Zirconium on the lanthanum site in hexagonal lanthanum(III) oxide (space group No. 164) (total spin moment of 0 μB in the +1 charge state and 1 μB in the 0 charge state, with a metastable structure in the +1 charge state) was studied in DFT (r2SCAN) (remark: this method missed its lab check), where its (0/+) charge transition level above the VBM equals 4.00 eV and its (0/+) charge transition level below the CBM equals 0.23 eV.